r2SCAN+rVV10 predicts that amorphous hafnium aluminum yttrium oxynitride (Al/(Hf+Al+Y) = 0.13, Y/(Hf+Al+Y) = 0.05, N/(N+O) = 0.2) (remark: a learned potential made the glass) has a ρ of 8.921 g/cm^3, a Young's modulus of 163 GPa, an average cation CN of 6.08, an average bond distance of 2.107 Å and a ΔE_form of -3.25 eV atom⁻¹.
r2SCAN+rVV10 predicts that amorphous Si at 2.332 g/cm³ (remark: a learned potential made the glass) has a Young's modulus of 125 GPa, a mean coordination of 3.99, an average bond distance of 2.353 Å, a ΔE_form of 0.237 eV atom⁻¹ and a P of 0.65 GPa.
r2SCAN+rVV10 gives amorphous Ta55Ti45 oxide (remark: a learned potential made the glass) a ρ of 6.311 g/cm^3, a Young's modulus of 101 GPa, an average cation CN of 5.69, an average bond distance of 1.950 Å and a ΔE_form of -3.13 eV atom⁻¹.
r2SCAN+rVV10 gives amorphous Sn0.62In0.27Ga0.06Si0.05O1.84 (remark: a learned potential made the glass) a ρ of 6.380 g/cm^3, a Young's modulus of 111 GPa, an average cation CN of 5.72, an average bond distance of 2.069 Å and a ΔE_form of -1.82 eV atom⁻¹.
r2SCAN+rVV10 predicts that amorphous Ta0.51Zn0.38La0.11O1.82 (remark: a learned potential made the glass) has a ρ of 7.212 g/cm^3, a Young's modulus of 97.6 GPa, an average cation CN of 5.45, an average bond distance of 2.068 Å and a ΔE_form of -2.75 eV atom⁻¹.
r2SCAN gives amorphous silicon oxynitride (N/(N+O) = 0.83) (remark: a learned potential made the glass) a static relative permittivity of 7.66.
r2SCAN+rVV10 predicts that amorphous Hf75Al25 oxynitride with 25% N (remark: a learned potential made the glass) has a ρ of 8.640 g/cm^3, a Young's modulus of 170 GPa, an average cation CN of 5.71, an average bond distance of 2.065 Å and a ΔE_form of -3.08 eV atom⁻¹.
r2SCAN with HSE06's shift predicts that amorphous Al0.56B0.25Si0.19O1.6 (remark: a learned potential made the glass) has a calculated E_Tauc of 6.35 eV and a refractive index at a wavelength of 633 nm of 1.597.
r2SCAN gives amorphous Al47Ca36Si17 oxide (remark: a learned potential made the glass) a static relative permittivity of 9.41.
r2SCAN with HSE06's shift gives amorphous Ge80Hf20 oxide (remark: a learned potential made the glass) a calculated E_Tauc of 4.83 eV and a refractive index at a wavelength of 633 nm of 1.729.
r2SCAN with HSE06's shift predicts that amorphous In0.38Zn0.37Si0.25O1.44 (remark: a learned potential made the glass) has a refractive index at a wavelength of 633 nm of 1.889.
r2SCAN gives amorphous Ga0.85Zr0.15O1.57 (remark: a learned potential made the glass) a static relative permittivity of 12.3.